First-principles data

A 2D sheet of trigonal ordered GaTe$_{0.5}$Se$_{0.5}$ [#164] (thickness 1 layer) was studied in PBE+D3(BJ), where its mean distance to the nearest neighbour equals 2.519 Å, its height between the outermost atoms equals 4.919 Å and its lattice constant a equals 3.933 Å.
orthorhombic Fe$_{2}$Co$_{3}$PdNi$_{2}$ [#47] was studied in MACE-MPA-0 (machine-learned potential), where its volume equals 12 Å³/atom.
rhombohedral Ga$_{3}$P$_{3}$H$_{2}$ [#160] was studied in DFT (LDA) (remark: doubtful: it includes the strain energy of another functional's geometry), where its energy of formation equals -0.2 eV/atom.
The (11$\bar{2}$0) surface of anti-CdI2-type Ag$_{2}$F (7.4 Å thick layer) was studied in DFT-PBEsol, where its surface energy equals 0.8 J/m2.
A (11-20) film of Ce2NAs (about 8 Å thick (on the ordered crystal's own axes), with La for the outermost Ce) was studied in DFT-PBEsol, where its calculated band gap equals 0.0 eV.
Within DFT-PBEsol, monoclinic InGa$_{2}$AlP$_{2}$N$_{2}$ [#6] is found to have a density of 4.732 g/cm³, a mean distance to the nearest neighbour of 2.071 Å, a lattice constant a of 5.789 Å, a lattice constant b of 3.617 Å, a lattice constant c of 6.222 Å and a β of the conventional cell of 90.27 °.
Within DFT-PBE, neutral F in an interstitial position in trigonal Si$_{3}$CGe$_{2}$ [#156] (simulation box of 24 atoms) is found to have a density of states within about 0.4 eV of the Fermi level of 0.186 states/eV per atom.
Within MACE-MPA-0 (machine-learned potential), orthorhombic ordered Sn$_{0.5}$Si$_{0.5}$O$_{2}$ [#71] is found to have an energy of formation of -2.2 eV/atom.
The (100) surface of CrB-type CaSi (4.5 Å thick layer) was studied in DFT (LDA), where its work function equals 2.9 eV.
Within DFT-PBEsol, the (10$\bar{1}$1) surface of rhombohedral Sn$_{4}$As$_{3}$ [#166] (7.0 Å thick layer) is found to have a work function of 4.4 eV.
Within DFT-PBE, orthorhombic Mo$_{2}$WO$_{9}$ [#65] is found to have a density of 4.720 g/cm³, a mean distance to the nearest neighbour of 1.911 Å, a lattice constant a of 7.429 Å, a lattice constant b of 12.89 Å, a lattice constant c of 3.820 Å and a mean distance from W to its 6 nearest neighbours of 1.914 Å.
The (110) surface of orthorhombic ordered Hf$_{0.5}$Ti$_{0.5}$Si$_{2}$ [#22] (8.4 Å thick layer) was studied in PET-OMat-S (machine-learned potential), where its surface energy equals 1.9 J/m2.
Within PBE+D3(BJ), monoclinic HfZrS$_{2}$Te$_{2}$ [#6] is found to have an energy of formation of -1.3 eV/atom.
Within r²SCAN+rVV10, the (010) surface of monoclinic Ga$_{3}$AlN$_{3}$P [#8] (5.0 Å thick layer) is found to have an electron affinity of 3.9 eV.
The (010) surface of orthorhombic ordered W$_{0.5}$Mo$_{0.5}$Si$_{2}$ [#59] (15.7 Å thick layer) was studied in DFT (LDA), where its density of states within about 0.2 eV of the Fermi level equals 0.333 states/eV per atom.
Cd at the Cu position in rhombohedral Ba$_{2}$CuO$_{2}$Cl [#166] (1/4 substitution) was studied in DFT-PBE (remark: doubtful: it includes the strain energy of another functional's geometry), where its substitution energy equals 1.3 eV.